crystal  symmetry  system  theory  remark  result  experimental value
ordered Mg0.5Zn1.5La  P4/mmm  -  AM05  -  computed electronic band gap 0.00 eV  -
SnSe3  P4/nmm  -  PBEsol  -  formation energy -0.14 eV atom⁻¹  -
Hf2ZrSn2Se10  P-3m1  -  HSE06+D3(BJ)  -  computed electronic band gap 1.09 eV  -
Mo3Se2Te4  P-6m2  -  r²SCAN+rVV10  -  a-axis length 3.457 Å; lattice parameter c 21.45 Å; density ρ 7.153 g/cm^3; mean nearest-neighbour distance 2.658 Å  -
hexagonal-diamond germanium  -  +1.5% shear strain between [0001] and [1-100]  N12  -  E_strain 0.588 meV per atom; τ 0.577 GPa  -
Co2Pt2Ni3Al7  P4/mmm  -  MACE-MPA-0 (machine-learned potential)  -  formation energy -0.72 eV atom⁻¹  -
YScS  P4/nmm  -  HSE06  doubtful: it includes the strain energy of another functional's geometry  formation energy -1.18 eV atom⁻¹  -
Zr3Cr2C2N3  R3m  -  MACE-MPA-0 (machine-learned potential)  -  V/N 11.0 Å³/atom  -
B2 MgLa  -  -  MACE-MPA-0 (machine-learned potential)  -  formation energy -0.12 eV atom⁻¹  formation enthalpy = -24.3 kJ/mol, or -0.126 eV/atom (298 K)
C6H5ClN2  P-1  at 2 GPa  TASK  -  computed smallest direct gap 2.976 eV  -
Ag3TlGa2Se6  C2/m  -  PET-OMAD-S (machine-learned potential)  -  softest optical mode frequency at q = 0 (negative if unstable) 46.75 cm-1  -
GaB2P2Sb  P3m1  -  PBEsol  -  C44 73.11 GPa; Poisson's ratio (Voigt–Reuss–Hill average) 0.205; Vickers hardness H_V from an empirical formula 12.03 GPa; longitudinal wave velocity of the polycrystalline aggregate 6.801 km/s; shear sound speed (polycrystalline) 4.144 km/s; Debye temperature from elastic wave velocities 536.2 K  -